Cu1 Ga1 La2 (Pmm2) by HSE06 → near-Fermi-level density of states (DOS, window half-width ≈ 0.2 eV) 0.551 states/eV per atom, ⟨vF⟩ 3.725 10⁵ m/s
In1 O1 Y3 (Pm-3m) by BEEF-vdW → near-Fermi-level density of states (DOS, window half-width ≈ 0.2 eV) 0.633 states/eV per atom, VRH shear modulus G 46.19 GPa, Young's modulus E in the Hill approximation 116.4 GPa, elastic tensor component C11 139.1 GPa, elastic tensor component C12 51.59 GPa, elastic tensor component C44 47.87 GPa
Ag2 Ca1 Ga3 (P6/mmm), keeping the CaPd2Ga3 lattice by HSE06 (remark: doubtful: the k-mesh, or the interpolation on it, may be too coarse) → near-Fermi-level density of states (DOS, window half-width ≈ 0.2 eV) 0.244 states/eV per atom
C1 Hf3 N3 Nb1 (P3m1), keeping the Hf3ZrCN3 lattice by AM05 → near-Fermi-level density of states (DOS, window half-width ≈ 0.2 eV) 0.230 states/eV per atom
Hf1 N4 Nb1 Ti2 (Pmm2), keeping the HfZr2NbN4 lattice by HSE06 → near-Fermi-level density of states (DOS, window half-width ≈ 0.2 eV) 0.427 states/eV per atom
Co3N (P6322) by optB88-vdW → near-Fermi-level density of states (DOS, window half-width ≈ 0.2 eV) 1.257 states/eV per atom, spin polarization near the Fermi level -39.99 %, maximum local spin moment 0.770 μB
Ga1 Pd2 Sr1 (R-3m) by LDA → near-Fermi-level density of states (DOS, window half-width ≈ 0.2 eV) 0.467 states/eV per atom, ⟨vF⟩ 6.165 10⁵ m/s
alpha-TiCr2, under biaxial strain of +3% in the (001) plane by optB86b-vdW → near-Fermi-level density of states (DOS, window half-width ≈ 0.2 eV) 0.604 states/eV per atom, total energy per atom referenced to zero strain 18.31 meV atom⁻¹, average in-plane normal stress (+ tensile, − compressive) 7.136 GPa
Cu2Ti (Cmcm) by r²SCAN+SOC → near-Fermi-level density of states (DOS, window half-width ≈ 0.2 eV) 0.511 states/eV per atom
Hf3 Te2 (I4/mmm), under biaxial strain of +1.5% in the (001) plane by r2SCAN → near-Fermi-level density of states (DOS, window half-width ≈ 0.2 eV) 0.474 states/eV per atom
Al1 Co2 Cu1 (Fm-3m) by PBEsol → near-Fermi-level density of states (DOS, window half-width ≈ 0.2 eV) 1.157 states/eV per atom, ⟨vF⟩ 2.137 10⁵ m/s, spin polarization near the Fermi level -74.21 %, VRH shear modulus G 87.48 GPa, Young's modulus E in the Hill approximation 228.9 GPa, elastic tensor component C11 243.6 GPa
Al2 O1 Y4 (I4/mmm) by HSE06 (remark: doubtful: the average over energy may be far from the value at the Fermi level itself, and can even change the other way) → near-Fermi-level density of states (DOS, window half-width ≈ 0.2 eV) 0.260 states/eV per atom